NbAl3 (space group I4/mmm), Ti on Nb's site, rich limits set by the pure elements or spontaneous vacancies, ignoring other compounds; r2SCAN (remark: not checked against measurements); solution energy (Nb-rich, Ti from bulk Ti) 0.27 eV; solution energy (Al-rich, Ti from bulk Ti) -1.65 eV
Ta (space group Im-3m), Zn on Ta's site; PBEsol on r2SCAN geometries (remark: not checked against measurements); solution energy (against bulk Zn) 0.49 eV